At the SCAN+rVV10 level, a (110)-oriented Zr2MoAu surface [P4/mmm, No. 123] (7.2 Å film) shows a work function Φ of 4.24 eV. At the r²SCAN level, WRu2Ir [Cmcm, No. 63] shows a DOS within ~0.4 eV of EF of 0.633 states/eV per atom, a G_Hill of 208.7 GPa, a Young's modulus E in the Hill approximation of 522.8 GPa, a Hill-averaged Poisson ratio of 0.253, an isotropic aggregate VP of 6.098 km/s and a shear sound speed (polycrystalline) of 3.507 km/s. At the DFT-LDA level, TiMoAlC [P6_3mc, No. 186] shows a DOS within ~0.4 eV of EF of 0.437 states/eV per atom. At the HSEsol level, the (001) surface of Ca3InGa [Cmcm] (5.3 Å film) shows a DOS within ~0.2 eV of EF of 0.472 states/eV per atom.